{"formula": "GaSe:Cd,Te ([Cd] = 10^18.1 cm⁻³, [Te] = 10^20.7 cm⁻³) grown at 900 °C with anion share 1", "xc": "Our DFT code (r²SCAN)", "log10 of the holes per cm³": 17.55, "log10 of the compensating charge per cm³": 14.4, "supersaturation [eV]": 0.0207}
{"formula": "germanium–silicon containing 50% silicon and 10^20 gallium atoms/cm³, annealed at 400 °C following growth at 900 °C in a hydrogen ambient of 10^−2.5 bar", "xc": "Our DFT code (r²SCAN)", "log10 of the holes per cm³": 20.00, "supersaturation [eV]": -0.379}
{"formula": "GaP doped to 10^17.6 cm⁻³ with zinc, grown at 1000 °C in 10^−2 bar of hydrogen with the anion chemical potential a fraction 0.6 of the way from the anion-poor to the anion-rich limit, and subsequently annealed at 500 °C", "xc": "Our DFT code (r²SCAN)", "log10 of the holes per cm³": 17.53, "acceptor level [eV]": 0.0431, "log10 of the compensating charge per cm³": 12.53, "supersaturation [eV]": -1.34}
{"formula": "annealed Ga-doped Si (Ga content 10^19.4 cm⁻³, growth temperature 1200 °C, hydrogen pressure during growth 10^−1.5 bar, annealing temperature 650 °C)", "xc": "Our DFT code (r²SCAN)", "log10 of the holes per cm³": 19.40, "acceptor level [eV]": 0.0398, "log10 of the solubility per cm³": 20.51, "supersaturation [eV]": -0.502}
{"formula": "700 °C-grown Ge with 10^20.29/cm³ Ga doping", "xc": "VASP (PBEsol with hybrid band edges)", "log10 of the holes per cm³": 20.29}
{"formula": "WS2 grown at 900 °C (anion share 0) with P at a doping level of 10^17 cm⁻³", "xc": "Our DFT code (r²SCAN)", "log10 of the holes per cm³": 16.78, "supersaturation [eV]": -0.417}
{"formula": "CuI doped to 10^15.5 cm⁻³ with sulfur and grown at 350 °C in 10^0 bar of hydrogen with the anion chemical potential a fraction 0.4 of the way from the anion-poor to the anion-rich limit", "xc": "VASP (PBEsol with hybrid band edges)", "remark": "hydrogen from H2 or its compound with the anion, whichever gives it the lower chemical potential", "log10 of the holes per cm³": 18.59, "log10 of the compensating charge per cm³": 18.43, "log10 of the solubility per cm³": 17.24, "supersaturation [eV]": -0.110}
{"formula": "Si with 30% Ge, doped with 10^20.1 cm⁻³ Ga, grown at 700 °C", "xc": "VASP (PBEsol)", "log10 of the holes per cm³": 20.10, "log10 of the solubility per cm³": 20.10, "supersaturation [eV]": -0.00130}